DFT results

Crystal & Symmetry & System & Functional & Result \\
\hline
MnAgAu2S4 & I-42m & - & MACE-MPA-0 (machine-learned potential) & formation energy per atom -0.12 eV/atom \\
Mg2AuAg & Fm-3m & started as Fm-3m & GGA-PBEsol & V/N 17.4 A^3/atom \\